Calculated properties

With PBEsol+D3(BJ), we obtain for C₂₁H₁₂OTe₂ (space group P2/c, monoclinic) (remark: doubtful: the cells may differ in a second way, such as a distortion that only some of them made, so their differences needn't come from the stated change) a theoretical min. direct gap of 0.735 eV.
Calculations on TaCuF₆ (space group P4₂/mcm, tetragonal) with r2SCAN meta-GGA yield a theoretical min. direct gap of 1.442 eV.
With HSE06 hybrid DFT, we obtain for ordered NaTaSe₁.₅S₀.₅ (space group P3m1, trigonal) a theoretical min. direct gap of 1.532 eV.
Calculations on C₁₂H₁₄N₄O₂ (space group P2₁/c, monoclinic) (at 1.5 GPa) with HLE16 yield a theoretical min. direct gap of 3.247 eV.
With LAK, we obtain for GaSbO4 (space group C2/m) a theoretical min. direct gap of 2.540 eV.
Calculations on Al₇As₃Sb₄ (space group R3m, rhombohedral) with DFT (PBEsol) yield a theoretical min. direct gap of 0.416 eV.
With DD-r²SCANH+SOC, we obtain for ordered Cs₀.₅Rb₀.₅KPtTe₂ (space group C2, monoclinic) (+1% biaxial strain in the (010) plane, other dimensions held) a theoretical min. direct gap of 2.267 eV.
Calculations on Ga₂InTeSe₂ (space group P3m1, trigonal) (at 0.5 GPa) with r2SCAN meta-GGA yield a theoretical min. direct gap of 0.578 eV.
With HSE06 hybrid DFT, we obtain for H-type lanthanum pyrosilicate (+0.75% uniaxial strain along [010]) a theoretical min. direct gap of 6.835 eV.
Calculations on C₈H₁₂S₄ (space group P1̄, triclinic) with B1WC yield a theoretical min. direct gap of 2.798 eV.
With rVV10, we obtain for C₁₈H₈N₄O₂ (space group C2/m, monoclinic) (at 1 GPa) a theoretical min. direct gap of 1.401 eV.
With r2SCAN meta-GGA, we obtain for CaZn2O3 (space group Immm) (at 20 GPa) a theoretical min. direct gap of 2.978 eV.
With r2SCAN meta-GGA, we obtain for PbCaSr (space group Pnma, orthorhombic) (+3.6% shear strain between [010] and [001]) a theoretical min. direct gap of 0.601 eV.
Calculations on C₆H₁₈SSi₂ (space group C2/c, monoclinic) with HSE06+D3 yield a theoretical min. direct gap of 5.948 eV.
Calculations on Fe₂Sr₂NaN₃ (space group Cc, monoclinic) with HSE06 hybrid DFT yield a theoretical min. direct gap of 1.763 eV and a largest atomic spin magnetic moment of 3.075 μ_B.
Calculations on MgPbSe₂ (space group Amm2, orthorhombic) with r²SCANh yield a theoretical min. direct gap of 1.677 eV.